| Formula | Symmetry | System | Functional | Remark | Highest power factor over relaxation time (300 K) [×10¹⁰ W/(m K² s)] | Highest power factor over relaxation time (600 K) [×10¹⁰ W/(m K² s)] | Highest power factor over relaxation time (900 K) [×10¹⁰ W/(m K² s)] |
|---|---|---|---|---|---|---|---|
| InCuTeS | Cc | mobile electrons | r2SCAN + spin-orbit coupling | The undoped crystal's own electrons and holes change the coefficient by 10 μV/K or more up to 10¹⁸ per cm³ at 600 K and up to 10¹⁸ at 900 K, and the second set's often at heavier doping and lower temperature too. Those values hang on the gap, and on giving electrons and holes the same relaxation time. r2SCAN usually makes a gap too narrow. HSE06 gives these bands a gap of 1.00 eV | 1.6 | 6.4 | 16 |